DFT results

r2SCAN on HSE06 geometries run on hexagonal BN, nearest-neighbor Si_B–Va_N pair, at the measured lattice, charge +1, spin 1/2, about C2 symmetry, nucleus: B with 3 N at 1.42 to 1.45 Å, 2.48 Å from the atom with the most spin, mean of 2 alike (remark: in a test radical the isotropic part was over 25% off the all-electron value) finished: a_iso(¹¹B) = 7.48 MHz, b(¹¹B) (A∥ = a + 2b) = 1.19 MHz